Calculated properties

Task: estimate the r2SCAN result for MnPd12Au5 in C2/m.
Answer: net spin moment 0.37 μ_B/atom